Computed values

Task: estimate the r2SCAN+rVV10 result for the reaction Si-C + HCl → Si-Cl + H-C of one molecule with one Si-C bond in a-SiCN:H (21 at.% H, Si$_{46}$N$_{32}$C$_{26}$H$_{28}$) (at one 1.92 Å bond picked as typical, with the attacked Si bonded to 1 H, 1 N and 2 C, and the leaving C to 4 Si at angles of 97°, 111° and 119° to the bond, in the product) (remark: the glass is a bond-switching model; the molecule splits at another bond first).
Answer: distance from the attacked Si to the leaving C 3.18 Å, distance from the attacked Si to the molecule's Cl 2.01 Å, distance from the molecule's Cl to the transferred H 2.90 Å and distance from the leaving C to the transferred H 1.09 Å